DFT results

r2SCAN run on C at the 52.2° Σ75 (3 -4 0)/(2 -11 10) asymmetric GB in bcc Mo, lowest-energy decoration found, 5.37 solute atoms per nm² (remark: not checked against measurements) finished: average segregation energy per solute atom (reference: most stable site in bulk Mo, negative if bound) = -2.04 eV